First-principles data

HSE06 with a spin-orbit shift predicts that a Bi2Te3/GeI2 heterobilayer has a calculated lower sheet's gap of 2.665 eV and a calculated upper sheet's gap of 0.439 eV.
HSE06 with a spin-orbit shift gives a BiTeCl/InSe heterobilayer a calculated lower sheet's gap of 2.388 eV and a calculated upper sheet's gap of 1.337 eV.
HSE06 with a spin-orbit shift gives a BiClTe/SnS2 heterobilayer a calculated lower sheet's gap of 2.457 eV and a calculated upper sheet's gap of 1.337 eV.
HSE06 with a spin-orbit shift gives a BiTeI/Mo0.75W0.25S2 heterobilayer a calculated lower sheet's gap of 2.064 eV and a calculated upper sheet's gap of 0.974 eV.
HSE06 with a spin-orbit shift predicts that a GeSe/PbBi2Te4 heterobilayer (remark: unreliable, as it has next to no gap) has a calculated lower sheet's gap of 0.449 eV and a calculated upper sheet's gap of 1.819 eV.
HSE06 with a spin-orbit shift predicts that a Bi2Te2Se/WSi2N4 heterobilayer has a calculated lower sheet's gap of 2.730 eV and a calculated upper sheet's gap of 0.506 eV.
HSE06 with a spin-orbit shift gives a SnS2/BiTeI heterobilayer a calculated lower sheet's gap of 0.974 eV and a calculated upper sheet's gap of 2.457 eV.
HSE06 with a spin-orbit shift gives PbI2 on Sb2Te2Se a calculated lower sheet's gap of 0.762 eV and a calculated upper sheet's gap of 2.450 eV.
HSE06 with a spin-orbit shift predicts that an In2Se3-oct/PbI2 heterobilayer has a calculated lower sheet's gap of 2.450 eV and a calculated upper sheet's gap of 1.504 eV.
HSE06 with a spin-orbit shift gives a PbI2/PtSeTe heterobilayer a calculated lower sheet's gap of 1.131 eV and a calculated upper sheet's gap of 2.450 eV.
HSE06 with a spin-orbit shift gives Bi2Te3 on BiTeCl (remark: unreliable, as it has next to no gap) a calculated lower sheet's gap of 1.337 eV and a calculated upper sheet's gap of 0.439 eV.
HSE06 with a spin-orbit shift gives a PbFI/Bi2Te2Se heterobilayer a calculated lower sheet's gap of 0.506 eV and a calculated upper sheet's gap of 2.692 eV.
HSE06 with a spin-orbit shift gives a BiBrTe/MgAl2Se4 heterobilayer a calculated lower sheet's gap of 2.101 eV and a calculated upper sheet's gap of 1.226 eV.
HSE06 with a spin-orbit shift gives a SnS/BiClTe heterobilayer a calculated lower sheet's gap of 1.337 eV and a calculated upper sheet's gap of 2.126 eV.
HSE06 with a spin-orbit shift gives a BiTeCl/WTe2 heterobilayer (remark: unreliable, as it has next to no gap) a calculated lower sheet's gap of 1.139 eV and a calculated upper sheet's gap of 1.337 eV.
HSE06 with a spin-orbit shift gives GeBi2Te4 on SnS a calculated lower sheet's gap of 2.126 eV and a calculated upper sheet's gap of 0.532 eV.